Simulation summary

We ran r2SCAN+U on CaCr(PO4)2 (space group C2/m) (remark: has imaginary modes; may be too low, without LO-TO splitting) and found that its ω_max is 1183 cm^-1.
We ran r2SCAN+rVV10 on arsenic oxide trifluoride (space group P1, #1) and found that its ω_max is 946 cm^-1, its highest zone-centre LO frequency is 941 cm^-1, its phonon band center is 382 cm^-1, its Debye temperature Θ_D based on the mean phonon frequency ⟨ω⟩ is 733 K, its largest phonon DOS gap is 75 cm^-1 and its zero-point vibrational energy (ZPVE) is 71.0 meV/atom.